First-principles data

B12 Lu1 (Fm-3m) was studied in r2SCAN, where its heat of formation equals -0.3 eV atom⁻¹.

Within WC, ZrTi2NiSi4 (Pm) (-3.6% biaxial strain in the (001) plane) is found to have a calculated E<sub>gap</sub> of 0.0 eV.